r2SCAN with spin-orbit coupling predicts that orthorhombic BiSbSe3 has a proportion of Rashba-type spin texture at the CB edge calculated with r²SCAN of 0.00 % and a ΔE_valley (VBM, r2SCAN) of 0.000 meV.
r2SCAN meta-GGA predicts that the (100) facet of Sn4Nb8W5O39 [P4] (remark: may be polar) has an E_surf of 1.04 J/m^2.